Calculated properties

When YNi2Al3 (space group #191) is calculated with r²SCAN, the elastic constant C11 is 219 GPa, the elastic constant C12 is 63.7 GPa, the elastic constant C13 is 72.0 GPa, the elastic constant C33 is 260 GPa and the elastic constant C44 is 92.4 GPa.
When La4PdN2 (space group Cmcm) is calculated with r²SCAN, the nearest-neighbour La–N distance is 2.51 Å and the nearest-neighbour La–Pd distance is 2.92 Å.
When ordered TiCu2Ga0.5Al0.5 (space group #123) is calculated with r²SCAN, the C_abs/V of a small sphere in water (400–700 nm) is 14 μm²/μm³ and the C_abs/V of a small sphere in water (700–1350 nm) is 6.8 μm²/μm³.
We ran r2SCAN+rVV10 on C4H6N2O6 (space group #2) and found that its pressure derivative of the band gap is -69.8 meV/GPa, its calculated band gap volume deformation potential is 1.21 eV, its calculated volume deformation potential of the minimum direct band gap is 1.45 eV and its bulk modulus under hydrostatic loading is 17.3 GPa.